At the r²SCAN+rVV10 level, ZrTiGeSi3 in C2 (remark: doubtful: it includes the strain energy of another functional's geometry) shows an E_f of -0.49 eV/atom.
According to SevenNet-0+D3(BJ) (machine-learned potential), Ca2PbSnO6 in P21/c has an E_f of -2.14 eV/atom.
At the DFT (r2SCAN) level, cobalt(II) fluorosulfate in P-3 (remark: doubtful: it includes the strain energy of another functional's geometry) shows an E_f of -1.57 eV/atom.
According to DFT (r2SCAN), Ni6MnFe5 in Cm has an E_f of -0.05 eV/atom.
At the hybrid DFT (HSE06) level, Ba3MnN3 in P63/m (remark: doubtful: it includes the strain energy of another functional's geometry) shows an E_f of -0.48 eV/atom.
At the SCAN+rVV10 level, Ti6C3S2 in C2/m (remark: doubtful: it includes the strain energy of another functional's geometry) shows an E_f of -1.23 eV/atom.
According to DFT (PBEsol), NaCdSbS3 in C2/c has an E_f of -0.67 eV/atom.
At the DFT (PBEsol) level, CoPd4Ni3 in P3m1 shows an E_f of 0.09 eV/atom.
At the PET-OMAD-S (machine-learned potential) level, KNaCa2Br6 in R3 shows an E_f of -2.00 eV/atom.
At the DFT (r2SCAN) level, Fe9Mo3Co2 in Amm2 (remark: doubtful) shows an E_f of 0.08 eV/atom.
At the SCAN level, KNa2YBr3Cl3 in P1 (remark: doubtful: it includes the strain energy of another functional's geometry) shows an E_f of -2.22 eV/atom.
According to optB88-vdW, Ca2Pd6Sb3 in P-62m (remark: doubtful: it includes the strain energy of another functional's geometry) has an E_f of -0.48 eV/atom.
According to DFT (r2SCAN), VCr8 in I4/mmm (remark: doubtful: the reference from which the result counts may be unsound) has an E_f of 0.19 eV/atom.
According to DFT (PBEsol), Mg12RhIn3 in P4/mmm has an E_f of -0.12 eV/atom.
According to MACE-MPA-0+D3(BJ) (machine-learned potential), Mg2Zn3S3O2 in P1 has an E_f of -1.47 eV/atom.
At the rVV10 level, a 2D slab of HfTaTi2Se8 in Cm (number of layers: 1) shows an E_f of -0.93 eV/atom.
According to DFT (r2SCAN), ZrTiV4Ge4 in P4/m has an E_f of -0.40 eV/atom.
According to PET-OMAD-S (machine-learned potential), HfZrMoZn in F-43m has an E_f of -0.16 eV/atom.
According to hybrid DFT (HSE06), Ni4Bi2Sb2As3P in P1 (remark: doubtful: it includes the strain energy of another functional's geometry) has an E_f of -0.20 eV/atom.
At the DFT (PBEsol) level, Co4Ni5 in I4/mmm shows an E_f of -0.01 eV/atom.
At the mBEEF level, Cs4Sn3PbBr12 in I4/m (remark: doubtful: it includes the strain energy of another functional's geometry) shows an E_f of -1.45 eV/atom.
At the DFT (PBEsol) level, Ir4CoAl5 in P4/mmm shows an E_f of -0.87 eV/atom.
According to DFT (r2SCAN), Mg2La8In in C2/m has an E_f of -0.16 eV/atom.
According to DFT (LDA), Sc4CS3 in Cmmm has an E_f of -1.95 eV/atom.